Calculated properties

(110) Ag4Lu surface (I4/m, tetragonal), 9.4 Å thick / PET-OMat-S (machine-learned potential) / E_surf 0.98 J/m2
wolframite-type MoNiO4 (P2/c, monoclinic), Pd_Mo defect, 1/4 substitution / LDA+U / total spin magnetic moment of the cell 6 Bohr magnetons / max. atomic spin moment m_s 1.515 Bohr magnetons